DFT results

With B3LYP-D4/C-PCM, we obtain for the first transition state in the aqueous oxidation of the Si-Si bond of Si(OH)3-SiH2OH (a cluster model of silicon) by H2O2 (3 further explicit waters, etchant at 1 mol/L, multistep oxidation; at this point: Si-O forms and 2 H transfers) an internuclear distance of the scissile Si–Si bond to the leaving group of 2.355 Å, a magnitude of the imaginary wavenumber of 308 1/cm, a length of the forming Si–O bond of 1.935 Å and an attack angle relative to the bond to the leaving group of 83 degrees.